DFT results

a-InGaO (In:Ga = 1:2), O atom (bonded to 2 Ga; to 1 In and 2 Ga without the defect; 1.75 Å from the defect) at interstitial H (charge -1; as a hydroxyl; nearest metals In at 2.6 Å, In at 2.8 Å, Ga at 2.9 Å, Ga at 3.0 Å and Ga at 3.4 Å)
functional: r2SCAN
remark: such values missed their lab check; a learned potential made the glass; metals trap two of the electrons, and in HSE06 such forms are almost never as stable as charge +1
quadrupole coupling C_Q of ¹⁷O: 4.18 MHz
field-gradient asymmetry η: 0.61

2H-WS2 in P63/mmc, Mo on W's site, 2H polytype, at the measured lattice, charge 0, atom: S with 1 Mo at 2.40 Å and 2 W at 2.40 Å, 2.4 Å from the defect
functional: r2SCAN ΔSCF
remark: such values missed their lab check, which had only other elements
core-level S 2p binding-energy shift (relative to the perfect crystal): -0.06 eV
initial-state part of the S 2p shift (relative to the perfect crystal): -0.02 eV
final-state (screening) part of the S 2p shift (relative to the perfect crystal): -0.04 eV

the gas-phase dissociative ionization e⁻ + SiHBr3 → SiBr3⁺ + H + 2 e⁻
functional: r2SCAN-D4//ωB97X-D3(BJ)
remark: not checked against measurements
thermochemical threshold energy at 0 K: 11.22 eV

the reaction CH2NCCH* + O* → CHCNCH* + OH* on Ru(10-11)
functional: RPBE//rev-vdW-DF2
activation barrier from the separately adsorbed reactants: 1.99 eV

interstitial Y solute atom in hydrogen-containing amorphous silicon nitride (SiN:H, 20% H), charge: +1, configurational average over supercells
functional: r2SCAN
remark: not checked against measurements; the glass is a bond-switching model; a lower path may be missing
barrier to migrate 10 Å from its lowest site: 4.00 eV

C2H6 surface species on tetragonal MoSi2(110) with Mo and Si in the outermost layer
functional: detailed balance with unit sticking on optB88-vdW//rev-vdW-DF2
remark: the same calculation in rev-vdW-DF2 missed its lab check on binding energies
log10 of the desorption rate constant in s⁻¹ (200 °C): 10.8
log10 of the desorption rate constant in s⁻¹ (300 °C): 11.4
log10 of the desorption rate constant in s⁻¹ (400 °C): 11.8

hydroxylated m-ZrO2(-111) slab carrying 4.5 bridging OH per nm², MoO2Cl2 adsorbed on a full inhibitor layer of ethanol (bound by EtOH + OH* → C2H5O* + H2O; 4.5 per nm²), supercell area of 1.33 nm²
functional: optB88-vdW//r2SCAN+rVV10
remark: not checked against measurements; includes a rearrangement of the surface
molecular adsorption energy (negative if bound): -1.68 eV

HF-induced Si-Br cleavage in Si(SiH3)3-Br (halogen-etched Si cluster model, aqueous), 1 further explicit water, etchant at 1 mol/L, associative path
functional: DLPNO-CCSD(T)/CBS//B3LYP-D4 plus ωB97M-V/SMD solvation
remark: this method missed its lab check; the change with temperature is unreliable; rough, as its top isn't a saddle
log10 of the Eyring rate per bond in s⁻¹ (80 °C, 1 mol/L of etchant): -2.4

zinc-blende indium(III) phosphide in F-43m, F on the P site (F_P), neutral, F relaxed off-center, resembling a vacancy-interstitial pair
functional: PBEsol (partly with r2SCAN force constants) + T-matrix and Boltzmann transport
remark: the same calculation in r2SCAN missed its lab check; rough, as an atom is too loosely held to be harmonic
threshold defect concentration (lowering the lattice thermal conductivity at 300 K by 10%): 7.7e+17 cm⁻³
threshold defect concentration (lowering the lattice thermal conductivity at 300 K by 50%): 1.5e+19 cm⁻³

amorphous HfO2 with 6.7 OH per nm², O atom (in Cl2HHfO; bonded to H and Hf, and to Hf of the surface; accepting an H bond from O) of the adsorbed product of the step O-HfCl3* + H2O → O-HfCl2(OH)* + HCl (earlier: HfCl4 binds at O-H and loses Cl as HCl), coverage 0.84 per nm²
functional: r2SCAN on r2SCAN+rVV10 geometries
remark: one small patch, and a learned potential made the glass; the product may have lower forms
Bader charge of O (ground state): -1.32 e
Bader charge of O (with the core hole, counting its charge): -0.85 e
adsorbate's gain of Bader electrons with the core hole (which overstates the charge transfer): 0.22

N(CH3)2 overlayer on the Si-terminated (011) face of IrSi (b < a < c axis setting), A = 1.57 nm²
functional: rev-vdW-DF2
work function (0.6 per nm²): 4.63 eV
mean Bader charge per adsorbate (0.6 per nm²): -0.67 e
work function (1.3 per nm²): 4.44 eV
mean Bader charge per adsorbate (1.3 per nm²): -0.69 e
work function (1.9 per nm²): 4.26 eV
mean Bader charge per adsorbate (1.9 per nm²): -0.70 e

amorphous SiBCN with 8% H (modelled as Si28B24N54C8H10), reaction Si-C + H2O → Si-OH + H-C of one molecule with one Si-C bond, mean over 3 typical bonds
functional: r2SCAN on r2SCAN+rVV10 geometries
remark: barely checked against measurements; the glass is a bond-switching model; this glass's gap and easiest reactions may be those of defects; probably about 0.2 eV too low, to judge by coupled cluster on molecules; many such bonds gave no path; at some sites the attacked bond doesn't fully break
transition-state energy (relative to the free gas and the empty glass): 3.06 eV
activation barrier (from the molecule's lowest state beside the bond): 1.91 eV

Si(100)(2×1)-F, one F atop each dimer atom, etch step (*Ge)SiF3 + HF(g) → *GeH + SiF4(g) (HF breaking the last Si-Ge back bond; once the site has reacted with 2 F2; Ge in place of three of the site's Si neighbours), cell area 1.18 nm²
functional: ωB97M-V//r2SCAN+rVV10
remark: not checked against measurements
adsorption energy before reaction (negative if bound): -0.45 eV
reaction energy (from the separated reactants to the separated products): -1.12 eV

a-InGaZnO (In:Ga:Zn = 1:3:2), Ga atom (bonded to 4 O; 3.76 Å from the defect) at interstitial H (charge +1; as a hydroxyl; nearest metals Ga at 2.4 Å, In at 2.7 Å, In at 2.7 Å, Ga at 3.0 Å and Zn at 3.3 Å)
functional: LAK on r2SCAN geometries
remark: such values missed their lab check; a learned potential made the glass
quadrupole coupling C_Q of ⁷¹Ga: -11.2 MHz

the product complex of the gas-phase protolysis CoCp2 + HCl → CoCpCl + CpH, doublet
functional: ωB97M-V//ωB97X-D3(BJ)
remark: not checked against measurements
enthalpy at 298 K relative to the separated reactants: -25.7 kJ/mol

heavily doped SiGe (F-43m) with 3.12% substitution of Ge by Sn ([Sn] = 7.3×10²⁰ cm⁻³), atomically ordered alloy, neutral dopants on a regular lattice, r2SCAN cell of the dopant-free crystal, SOC off
functional: r2SCAN
remark: not checked against measurements
number of free carriers per dopant in the host's bands: 0.00